First-principles data

CoFI (P2₁/m, no. 11) | rVV10 | incompressibility 24 GPa